Computed values

crystal, symmetry, case, functional, remark, surface energy [J/m²]
cubic Cu3Ge (copper germanide), "Pm-3m, cubic", "(311) face, d_slab = 5.5 Å", PET-MAD-S 1.6 (machine-learned potential), -, 1.31
tetragonal Zr2NbRh(110) surface, "P4/mmm, tetragonal", d_slab = 7.0 Å, DFT-PBEsol, -, 2.10
rhombohedral MgSc2Pd4Sn(11-20) surface, "R-3m, rhombohedral", d_slab = 4.6 Å, WC, doubtful: it includes the strain energy of another functional's geometry, 1.37
tetragonal ordered IrIn0.5Ga0.5(110) surface, "P4/mmm, tetragonal", d_slab = 10.5 Å, DFT-r2SCAN, -, 1.64
tetragonal Ti4MnRh3(110) surface, "P4/mmm, tetragonal", d_slab = 6.3 Å, DFT-r2SCAN, -, 2.26
NiAs-type CoS, P63/mmc, "(10-10) surface, 14.3 Å film", r²SCAN+rVV10, -, 0.98
Cs5HBr4, I4/mmm, "(110) surface, 10.7 Å film", mBEEF, doubtful: it includes the strain energy of another functional's geometry, 0.10
tetragonal Zr4NiBi2(101) surface, "I4/mcm, tetragonal", d_slab = 9.2 Å, DFT-HSE06, doubtful: it includes the strain energy of another functional's geometry, 1.42
orthorhombic Cu5Sn(100) surface, "Cmmm, orthorhombic", d_slab = 3.8 Å, PET-OMat-S (machine-learned potential), -, 1.20
Pt7ZnSi2, I4/mmm, "(100) surface, 3.9 Å film", DFT-r2SCAN, -, 1.84
tetragonal BaGa3Al(100) surface, "I4mm, tetragonal", d_slab = 6.8 Å, WC, doubtful: it includes the strain energy of another functional's geometry, 0.83
Li2BrI, I-42d, "(110) surface, 8.6 Å film", DFT-PBEsol, -, 0.17